Ga4LaRh (space group Pmma, #51) by r2SCAN meta-GGA => interband ε2 (0.5 eV) 18, interband ε2 (0.75 eV) 22, interband ε2 (1 eV) 32, interband ε2 (1.25 eV) 39, interband ε2 (1.5 eV) 39, interband ε2 (2 eV) 35
Mn2NbTa (space group Fm-3m, #225) by r2SCAN meta-GGA => interband ε2 (0.5 eV) 1.6, interband ε2 (0.75 eV) 1.8, interband ε2 (1 eV) 10, interband ε2 (1.25 eV) 22, interband ε2 (1.5 eV) 32, interband ε2 (2 eV) 40
SrCuAgGe2 (space group I-4m2) by r2SCAN meta-GGA => interband ε2 (0.5 eV) 22, interband ε2 (0.75 eV) 18, interband ε2 (1 eV) 11, interband ε2 (1.25 eV) 9.0, interband ε2 (1.5 eV) 7.7, interband ε2 (2 eV) 7.6
IrSc2Zn16 (space group R3m, #160) by r2SCAN meta-GGA => interband ε2 (3 eV) 18, interband ε2 (5 eV) 7.6
CHfSeZr (space group P-3m1, #164) by r2SCAN meta-GGA => interband ε2 (0.5 eV) 39, interband ε2 (0.75 eV) 32, interband ε2 (1 eV) 32, interband ε2 (1.25 eV) 28, interband ε2 (1.5 eV) 23, interband ε2 (2 eV) 12
CrFe6Mn (space group R-3m, #166) by r2SCAN meta-GGA => interband ε2 (3 eV) 18, interband ε2 (5 eV) 6.9
Ag9Ca2In (space group R-3m, #166) by r2SCAN meta-GGA => interband ε2 (0.5 eV) 136, interband ε2 (0.75 eV) 82, interband ε2 (1 eV) 45, interband ε2 (1.25 eV) 26, interband ε2 (1.5 eV) 18, interband ε2 (2 eV) 8.1
La3Pt2Si4Zn2 (space group Immm, #71) by r2SCAN meta-GGA => interband ε2 (0.5 eV) 47, interband ε2 (0.75 eV) 34, interband ε2 (1 eV) 26, interband ε2 (1.25 eV) 21, interband ε2 (1.5 eV) 14, interband ε2 (2 eV) 17
Cu4Ga3InY2 (space group P-4m2, #115) by r2SCAN meta-GGA => interband ε2 (3 eV) 9.3, interband ε2 (5 eV) 7.7
Yb5Au3 (space group I4/mcm) by r2SCAN meta-GGA => interband ε2 (0.5 eV) 80, interband ε2 (0.75 eV) 53, interband ε2 (1 eV) 42, interband ε2 (1.25 eV) 33, interband ε2 (1.5 eV) 26, interband ε2 (2 eV) 16
N2SbTe2 (space group C2/m, #12) by r²SCAN+rVV10 => interband ε2 (3 eV) 14, interband ε2 (5 eV) 5.8
MgRh2Si2 (space group I4/mmm, #139) by r2SCAN meta-GGA => interband ε2 (0.5 eV) 25, interband ε2 (0.75 eV) 26, interband ε2 (1 eV) 26, interband ε2 (1.25 eV) 19, interband ε2 (1.5 eV) 14, interband ε2 (2 eV) 22
BaMgPd2 (space group R-3m, #166) by r2SCAN meta-GGA => interband ε2 (0.5 eV) 61, interband ε2 (0.75 eV) 23, interband ε2 (1 eV) 16, interband ε2 (1.25 eV) 13, interband ε2 (1.5 eV) 7.4, interband ε2 (2 eV) 8.1
Ca5Rh2Ag2 (space group Cmce) by r2SCAN meta-GGA => interband ε2 (3 eV) 8.4, interband ε2 (5 eV) 2.4
CuPd4W (space group Pmmm, #47) by r2SCAN meta-GGA => interband ε2 (3 eV) 20, interband ε2 (5 eV) 6.0
In3S2Sb (space group Pmn2_1, #31) by r²SCAN+rVV10 => interband ε2 (0.5 eV) 22, interband ε2 (0.75 eV) 17, interband ε2 (1 eV) 13, interband ε2 (1.25 eV) 11, interband ε2 (1.5 eV) 14, interband ε2 (2 eV) 12